Computed values

crystal & method & remark & result & observed \\
\hline
monoclinic Ga$_{4}$GeO$_{8}$(001) grown on trigonal SrMg$_{2}$N$_{2}$(0001) & r2SCAN+rVV10 & - & work of separation 1.24 J/m^2; d$_{min}$ (film–substrate) 1.93 angstrom; dipole potential step across the interface 1.92 eV & - \\
trigonal La$_{2}$O$_{2}$Se(01$\bar{1}$1) grown on wurtz-stannite Cu$_{2}$MgSiS$_{4}$(110) & r2SCAN+rVV10 & - & work of separation 0.68 J/m^2; d$_{min}$ (film–substrate) 1.93 angstrom; dipole potential step across the interface -0.92 eV & - \\
CsCl-type PrHg(100) grown on h-YInO$_{3}$(10$\bar{1}$0) & r2SCAN+rVV10 & this method failed a lab check: work of separation & work of separation 2.72 J/m^2 & - \\
rhombohedral Sr$_{3}$P$_{2}$O$_{8}$(0001) grown on rhombohedral AlF$_{3}$(0001) & r2SCAN+rVV10 & - & work of separation 0.29 J/m^2; d$_{min}$ (film–substrate) 2.58 angstrom; dipole potential step across the interface -0.35 eV & - \\
Heusler Co$_{2}$FeSi(110) grown on cubic ScAl$_{3}$(110) & r2SCAN+rVV10 & - & work of separation 3.47 J/m^2; d$_{min}$ (film–substrate) 2.39 angstrom; contact potential 0.72 eV & - \\
cubic CsH(110) grown on trigonal Li$_{2}$ZrF$_{6}$(10$\bar{1}$0) & r2SCAN+rVV10 & - & work of separation 0.38 J/m^2; d$_{min}$ (film–substrate) 1.86 angstrom; dipole potential step across the interface -0.86 eV & - \\
Pt(111)/tungsten carbide-structured TaN(10$\bar{1}$0) stack & r2SCAN+rVV10 & this method failed its lab check & work of separation 2.46 J/m^2; metal–substrate work of adhesion W$_{a}$ (not exceeding 2σ_metal) 2.46 J/m^2; Young's contact angle 80 deg & - \\
In(101)/β-gallia-structured Al$_{2}$O$_{3}$(100) stack & r2SCAN+rVV10 & this method failed a lab check: a work of adhesion's change between two substrates & work of separation 0.38 J/m^2; metal–substrate work of adhesion W$_{a}$ (not exceeding 2σ_metal) 0.38 J/m^2; Young's contact angle 106 deg & In on Al2O3: work of adhesion 0.245 J/m² (liquid metal, sessile drop) \\